monoclinic BaPdB2O5 (C2) by r2SCAN => net magnetic moment μ 0.00 μB/atom
K2OsTaO6 (Fm-3m) by r2SCAN => net magnetic moment μ 0.00 μB/atom